Nb3ScH8 (space group Pm-3m)
functional: PBEsol
ratio of the largest to the smallest principal resistivity: 1.00
electron-phonon resistivity at room temperature along the direction of highest conductivity: 28.89 μΩ·cm
line resistivity at 8 nm linewidth and 300 K (square cross-section): 43.1 μΩ·cm
Drude transport lifetime τtr at room temperature: 11.1 fs
PBEsol plasma energy: 3.91 eV
resistivity due to phonon scattering at 77 K, calculated with Ziman's formula: 4.56 μΩ·cm

Be5Zr (space group P6/mmm)
functional: PBEsol
ratio of the largest to the smallest principal resistivity: 1.01
electron-phonon resistivity at room temperature along the direction of highest conductivity: 31.65 μΩ·cm
line resistivity at 8 nm linewidth and 300 K (square cross-section): 55.3 μΩ·cm
Drude transport lifetime τtr at room temperature: 13.0 fs
PBEsol plasma energy: 3.44 eV
resistivity due to phonon scattering at 77 K, calculated with Ziman's formula: 3.43 μΩ·cm

D022-TiGa3 (space group I4/mmm)
functional: PBEsol
ratio of the largest to the smallest principal resistivity: 1.11
electron-phonon resistivity at room temperature along the direction of highest conductivity: 11.31 μΩ·cm
line resistivity at 8 nm linewidth and 300 K (square cross-section): 28.1 μΩ·cm
Drude transport lifetime τtr at room temperature: 19.3 fs
PBEsol plasma energy: 4.66 eV
resistivity due to phonon scattering at 77 K, calculated with Ziman's formula: 1.55 μΩ·cm

CdPt3 (space group Pm-3m)
functional: PBEsol
ratio of the largest to the smallest principal resistivity: 1.00
electron-phonon resistivity at room temperature along the direction of highest conductivity: 11.13 μΩ·cm
line resistivity at 8 nm linewidth and 300 K (square cross-section): 19.3 μΩ·cm
Drude transport lifetime τtr at room temperature: 10.9 fs
PBEsol plasma energy: 6.34 eV
resistivity due to phonon scattering at 77 K, calculated with Ziman's formula: 2.22 μΩ·cm

GaAgLi2 (space group F-43m)
functional: PBEsol
ratio of the largest to the smallest principal resistivity: 1.00
electron-phonon resistivity at room temperature along the direction of highest conductivity: 7.82 μΩ·cm
line resistivity at 8 nm linewidth and 300 K (square cross-section): 18.5 μΩ·cm
Drude transport lifetime τtr at room temperature: 10.7 fs
PBEsol plasma energy: 7.66 eV
resistivity due to phonon scattering at 77 K, calculated with Ziman's formula: 1.26 μΩ·cm

CdPd5P (space group P4/mmm)
functional: PBEsol
ratio of the largest to the smallest principal resistivity: 1.19
electron-phonon resistivity at room temperature along the direction of highest conductivity: 9.59 μΩ·cm
line resistivity at 8 nm linewidth and 300 K (square cross-section): 21.2 μΩ·cm

MgAg2 (space group Cmcm)
functional: PBEsol
ratio of the largest to the smallest principal resistivity: 1.19
electron-phonon resistivity at room temperature along the direction of highest conductivity: 3.58 μΩ·cm
line resistivity at 8 nm linewidth and 300 K (square cross-section): 15.5 μΩ·cm

CdPt2Ca2 (space group Immm)
functional: PBEsol
ratio of the largest to the smallest principal resistivity: 1.59
electron-phonon resistivity at room temperature along the direction of highest conductivity: 8.61 μΩ·cm
line resistivity at 8 nm linewidth and 300 K (square cross-section): 19.2 μΩ·cm
Drude transport lifetime τtr at room temperature: 18.3 fs
PBEsol plasma energy: 5.00 eV
resistivity due to phonon scattering at 77 K, calculated with Ziman's formula: 2.11 μΩ·cm